DFT results

With r2SCAN+rVV10, we obtain for AlSb (Pa-3) a magnetic moment of 0.0 μB per atom.
With optB88-vdW, we obtain for ZrPo2Te3 (No. 63) a density of 6.84 g/cm³, an energy above competing phases of 34 meV/atom and a states at Fermi level of 0.07 per eV per atom.
With HSEsol, we obtain for Rh2GeSiTe2 (No. 4) a computed least direct gap of 1.23 eV and a density of 8.26 g/cm³.
Calculations on CdSb2 (No. 14) with r2SCAN+rVV10 yield a lattice thermal conductivity in its best direction at 300 K by the Boltzmann equation in r2SCAN of 3.22 W/(m K).
Calculations on Bi3Rh3O11 (Pn-3) (species: H2) with DFT-r2SCAN yield an energy given off on taking up H2 of 2.67 eV per molecule and a mass that the first step takes up as H2 of 0.09 %.
With r2SCAN+rVV10, we obtain for Rb11Ag3O5 (No. 160) an energy above competing phases of 67 meV/atom and a states at Fermi level of 0.12 per eV per atom.
Calculations on Mg4P6N12Te (P1) with DFT-r2SCAN yield a shear modulus of 77 GPa and a Young's modulus of 188 GPa.
Calculations on Hf4NbTe4 (No. 87) with r2SCAN+rVV10 yield a volume of 24 Å³ per atom.
With Boltzmann equation in PET-MAD, on a structure that the potential relaxed and DFT didn't, we obtain for ordered MgSe0.5S0.5 (No. 156) (temperature: 300) a mean lattice thermal conductivity at 300 K by the Boltzmann equation in a learned potential of 19.23 W/(m K), a lattice thermal conductivity in its best direction at 300 K by the Boltzmann equation in a learned potential of 21.18 W/(m K), a lattice thermal conductivity in its worst direction at 300 K by the Boltzmann equation in a learned potential of 15.33 W/(m K), a ratio of the best direction's lattice thermal conductivity to the worst's at 300 K by the Boltzmann equation in a learned potential of 1.38, a mean lattice thermal conductivity with one isotope of each element at 300 K by the Boltzmann equation in a learned potential of 20.58 W/(m K) and a mean width of the phonons, as a share of their frequency, at 300 K by the Boltzmann equation in a learned potential of 0.73 %.
With DFT-r2SCAN, we obtain for Cu4Ti11S24 (No. 148) a volume of 18 Å³ per atom.
Calculations on MgNi6As4 (No. 187) with DFT-r2SCAN yield a volume of 13 Å³ per atom.
With DFT-HSE06, we obtain for HgGa4P4Se (No. 160) a computed least direct gap of 1.63 eV.
With DFT-r2SCAN, we obtain for Ra3GaN3 (No. 62) (temperature: 300) a lattice thermal conductivity in its best direction at 300 K by the Boltzmann equation in r2SCAN of 1.16 W/(m K), a mean lattice thermal conductivity with one isotope of each element at 300 K by the Boltzmann equation in r2SCAN of 0.86 W/(m K), a share of the heat-carrying phonons' scattering that is by four-phonon collisions at 300 K by the Boltzmann equation in r2SCAN of 11.2 %, a free path beyond which half of the heat is carried at 300 K by the Boltzmann equation in r2SCAN of 8.1 nm, a lattice thermal conductivity along a at 300 K by the Boltzmann equation in r2SCAN of 0.82 W/(m K) and a lattice thermal conductivity along b at 300 K by the Boltzmann equation in r2SCAN of 1.16 W/(m K).
With DFT-r2SCAN, we obtain for CsSc2SbO6 (No. 148) a magnetic moment of 0.0 μB per atom.
With DFT-r2SCAN, we obtain for the (0001) facet of ilmenite nickel(II) titanate a surface energy of 1.1 J/m².
Calculations on Be5Te4Se (I-4m2) with r2SCAN+rVV10 yield a density of 4.95 g/cm³, an energy above competing phases of 23 meV/atom and a cohesive energy of 3.75 eV/atom.
With DFT-r2SCAN, we obtain for ScIn2S4 (No. 74) a resistivity at 300 K of a square wire 8 nm wide in r2SCAN of 180.0 μΩ cm.
Calculations on K2Ag2Au (No. 71) with r2SCAN+rVV10 yield a volume of 27 Å³ per atom.
Calculations on the (12-38) surface of TiWRe2 (R-3m) with DFT-PBEsol yield a surface energy of 3.7 J/m².
Calculations on BiSb3 (No. 166) with DFT-r2SCAN yield a volume of 33 Å³ per atom.
Calculations on CdGaAlSiAs4 (I-4) with r2SCANh yield a static dielectric constant of 12.
Calculations on V3ZnB8 (No. 191) with DFT-r2SCAN yield a density of 5.15 g/cm³, a cohesive energy of 5.90 eV/atom and a states at Fermi level of 0.312 per eV per atom.
With DFT-r2SCAN, we obtain for PbTi3O7 (No. 5) a bulk modulus of 153 GPa.
Calculations on Sr8Mg2NiPt (Imm2) with DFT-r2SCAN yield a volume of 37 Å³ per atom.